B2H6 on clean NiAl(110), molecularly adsorbed at 1.08 per nm² by r²SCAN+rVV10 (remark: partly dissociated, with a bond stretched by over 18%; at best metastable, as a reacted form is lower in r2SCAN+rVV10) -> surface distortion energy 0.40 eV, adsorbate strain energy (distortion/interaction analysis) 2.11 eV, adsorbate-slab interaction energy, excluding deformation energies -2.82 eV, dispersion component of the adsorption energy from the nonlocal correlation functional -0.24 eV
interstitial H in amorphous In-Ga oxide (In:Ga = 1:2), charge -1, with H bonded to Ga at 1.63 Å, Ga at 1.95 Å, and 2.44 Å from the nearest O by r2SCAN (remark: a learned potential made the glass; this method's wavenumbers just missed their lab check) -> maximum harmonic vibrational wavenumber of H 1676 cm^-1, net Bader charge of H -0.47 e
low-density amorphous InGaZnO4 (mass density 4.75 g/cm³) containing an O_i defect, q = -1, bond distances in Å: O-Zn 1.99, O-Zn 2.09, O-In 2.16 by r2SCAN (remark: a learned potential made the glass; a lower form of another sort isn't counted) -> QTAIM charge of that O atom -1.07 e
surface reaction RuH2(PF3)_ads → RuH2_ads + PF3_ads on RuAl(100), Al termination by RPBE//rev-vdW-DF2 (remark: this method puts whole depositions too far uphill; an adsorbate has partly split) -> energy of reaction with all species adsorbed separately 0.39 eV
SnS-structured monolayer GeS, at +4% strain along the zigzag axis with the other axis held, uniform polarization reversal at fixed lattice by LDA (remark: not checked against measurements) -> switching barrier E_b 38.71 meV per 4-atom cell
BaIn2 (Imma), r2SCAN structure, axes a < b < c by r²SCAN + Boltzmann transport with a constant relaxation time (remark: this method missed its lab check on Hall coefficients for a constant mean free path) -> normal Hall coefficient at 295 K (low field along a, negative for n-type conduction) 0.707 ×10⁻¹⁰ m³/C, normal Hall coefficient at 295 K (low field along b, negative for n-type conduction) 14.2 ×10⁻¹⁰ m³/C, low-field ordinary Hall coefficient R_H at 295 K for B ∥ c 3.78 ×10⁻¹⁰ m³/C, low-field ordinary Hall constant at 295 K, averaged over field directions (positive if hole-like) 6.23 ×10⁻¹⁰ m³/C
Ru2Al3 (I4/mmm), Al vacancy, the 2a Al site by RPBE + defect scattering theory (remark: not checked against measurements) -> isotropic average of the dilute-limit defect resistivity per at.% 24.3 μΩ cm per at.%
mixed H/Br-terminated Si(111), made from the one-H-per-top-Si-atom surface by replacing 5.2 H per nm² with Br, removal of one surface atom as SiBr(g), 1.15 nm² slab cell by HSE06//r²SCAN+rVV10 (remark: not checked against measurements; an upper bound) -> removal energy at the easiest site found, with any ligands taken from the surface 6.09 eV
reaction 3 Mo(PF3)6(g) + 2 SiH2Cl2(g) → Mo3Si(s) + SiCl4(g) + 18 PF3(g) + 2 H2(g) by r²SCAN+rVV10//rev-vdW-DF2 (remark: this method missed its lab check, putting depositions too far uphill) -> electronic contribution to the reaction energy 11.57 eV, Gibbs free energy of reaction at 200 °C and 1 bar partial pressure of each gas -1.98 eV, Gibbs free energy of reaction at 300 °C and 1 bar partial pressure of each gas -4.51 eV, Gibbs free energy of reaction at 400 °C and 1 bar partial pressure of each gas -7.00 eV
freestanding (001)-oriented ZrO2 thin film 2 cation layers thick, cut from the ferroelectric orthorhombic Pca2_1 phase, polar axis: c, in-plane lattice: relaxed, areas: as cut, surfaces: bare, face labels: by as-cut polarization by one-shot HSE06 on r²SCAN+rVV10 orbitals and geometries (remark: not checked against measurements; the film left that phase as it relaxed, and what it became depends on the search) -> surface excess energy per unit area relative to the parent crystal, averaged over both sides 0.607 J/m^2, energy difference E − E_m (m: bulk monoclinic P21/c phase) 568.2 meV per cation
bare Ru(0001), HfI4 adsorbed on a full inhibitor layer of aniline (bound by aniline → C6H6N* + ½ H2; 1.9 per nm²), 1.57 nm² cell by transition-state theory on optB88-vdW//r²SCAN+rVV10 (remark: not checked against measurements; with estimated vibrations) -> Arrhenius activation energy of molecular desorption at 250 °C 1.73 eV, log10 k_des (k_des in s⁻¹) for desorption of the intact molecule at 150 °C -2.1, log10 k_des (k_des in s⁻¹) for desorption of the intact molecule at 250 °C 1.8, log10 k_des (k_des in s⁻¹) for desorption of the intact molecule at 350 °C 4.5
a-HfO2 on a-SiO2, Si atom (bonded to 4 O at 1.60 to 1.64 Å; 7.4 Å from the defect's centre; 1.5 Å into the amorphous SiO2 from the interface) at interstitial H (charge +1; 5.7 Å into the amorphous SiO2 from the interface) in a stack by HSE06 (remark: one small model of the interface) -> net charge on Si from ground-state IAO population analysis 1.82 e
bare m-HfO2(-111) surface, etch step NF3(g) → F (on 1 Hf) + NF2 (on 1 Hf) (NF3 breaking its N-F bond), 1.31 nm² slab cell by r²SCAN+rVV10 -> q_Bader(Hf, reacting atom) at the TS 2.73 e, q_Bader(O, reacting atom) at the TS -1.33 e, q_Bader(N, reacting atom) at the TS 0.78 e, q_Bader(F, reacting atom) at the TS -0.53 e
a-In-Zn-O (cation ratio In:Zn = 1:3), O atom (neighbours In at 2.02 Å (which has 4 O), Zn at 2.03 Å (4 O), Zn at 2.03 Å (4 O), Zn at 2.35 Å (4 O); 2.79 Å from the defect) at an O vacancy (charge +1; the missing O was bonded to 1 In and 3 Zn; nearest metals Zn at 1.9 Å, Zn at 1.9 Å, Zn at 2.5 Å, In at 2.6 Å and In at 3.3 Å) by HSE06 on r²SCAN geometries (remark: a learned potential made the glass; it may ionize in a larger cell; this form is never the stable one in HSE06) -> s-channel spin population in the atom's projector augmented-wave sphere 0.008 electrons, on-site p spin magnetisation within the PAW radius 0.035 electrons
gaseous GaCl2(NH2), name: amidodichlorogallium by ωB97M-V without VV10//ωB97X-D3(BJ) -> net dipole moment 2.50 D
isolated neutral Be–Cr atom pair, unrestricted formalism, lowest electronic state obtained by scalar-relativistic r²SCAN (remark: spin-contaminated, so the true ground state's may differ) -> number of unpaired electrons (n_α − n_β) at r = 0.45 Å 0.00, number of unpaired electrons (n_α − n_β) at r = 0.5 Å 0.00, number of unpaired electrons (n_α − n_β) at r = 0.6 Å 0.00, number of unpaired electrons (n_α − n_β) at r = 0.7 Å 0.00, number of unpaired electrons (n_α − n_β) at r = 0.8 Å 0.00, number of unpaired electrons (n_α − n_β) at r = 0.9 Å 0.00
Ba-substituted rocksalt MgO (1 Ba_Mg per 16-f.u. cell), stress-free, space group Im-3m, pseudocubic axes a ≤ b ≤ c by PBEsol (remark: not checked against measurements) -> a 4.333 Å, unit-cell dimension b 4.333 Å, cell length c 4.333 Å, unit-cell volume per formula unit (V/Z) 20.33 Å^3
amorphous Si3N4 with 4.3 NH2 and 4.3 NH per nm², reaction [C4H7O2]* + Hf(NMe2)4 → NMe2* + [C4H7O2]Hf(NMe2)3 (Hf(NMe2)4 = tetrakis(dimethylamido)hafnium) at a full inhibitor layer of butanoic acid (bound by nPrCOOH + NH2* → C4H7O2* + NH3; 4.3 per nm²), 1.16 nm² cell by rev-vdW-DF2//r²SCAN+rVV10 (remark: not checked against measurements; from a constrained structure, not a true saddle; its edge-sharing tetrahedra may be unusually reactive; one patch of a glass that a learned potential made; the slab has a lower form) -> transition-state energy referenced to the reactants at infinite separation 4.31 eV, activation barrier from the adsorbed state 5.00 eV
bare Cu(111) slab, reaction MoCl5 → MoCl5* (between the inhibitors) at a full inhibitor layer of butanethiol (bound by BuSH → C4H9S* + ½ H2; 6.1 per nm²), less one molecule per cell,, in-plane cell area 1.48 nm² by optB88-vdW//r²SCAN+rVV10 (remark: not checked against measurements; the top may be a constrained point on the way into the layer) -> transition-state energy referenced to the reactants at infinite separation -1.14 eV
amorphous In-Ga-Zn oxide (In:Ga:Zn = 1:1:4), Zn atom (neighbours O at 1.92, 1.96 and 1.98 Å; H at 1.74 Å; nearest metal Zn at 2.80 Å; 1.74 Å from the defect) at an O vacancy holding one H (charge +1; as H on metal; the missing O was bonded to 4 Zn; nearest metals Zn at 2.0 Å, Zn at 2.0 Å, Zn at 2.0 Å, Zn at 3.0 Å and Zn at 3.4 Å) by LAK on r²SCAN geometries (remark: such values missed their lab check; a learned potential made the glass) -> ⁶⁷Zn C_Q -12.7 MHz, η_Q 0.33
gas-phase oxidative addition Ru(CH3)Cp(CO) + HCl → RuH(CH3)CpCl(CO) by ωB97X-D3(BJ) (remark: a species has a lower, rearranged form) -> 298 K reaction entropy at 1 bar -161.5 J/(mol K), zero-point energy difference (products minus reactants) 16.1 kJ/mol
one Cr atom on suspended single-layer 1H-MoS2 containing one Mo vacancy, relaxed adsorbed position, 80 atoms per periodic cell of the sheet by HSE06+rVV10 on r²SCAN+rVV10 geometries -> HOMO energy relative to the vacuum level on the atom's side -6.40 eV, lowest unoccupied eigenvalue aligned to the electrostatic vacuum potential on the atom's side -4.77 eV
4H-SiC (P63mc), Bi on Si's site, 4H polytype, hexagonal (h) Si site, charge +1, no free-carrier scattering, 1e20 defects/cm³, averaged over directions by HSE06 (partly with r²SCAN force constants) + T-matrix and Boltzmann transport (remark: the same calculation in r2SCAN missed its lab check on dopants that give free carriers; the defect's scattering is probably a little low; from a small supercell, whose images affect the defect strongly) -> κ_ph at room temperature for a 20 nm phonon-boundary scattering length 26.4 W/mK, κ_ph at room temperature for a 100 nm phonon-boundary scattering length 56.7 W/mK, κ_ph at room temperature for a 1000 nm phonon-boundary scattering length 86.6 W/mK
tetragonal O4SiZr (I41/amd), Ar_i center by r2SCAN (remark: this charge state isn't settled) -> QTAIM charge of the Ar atom with the defect in the -1 charge state -0.12 e, QTAIM charge of the Ar atom with the defect in the -2 charge state -0.05 e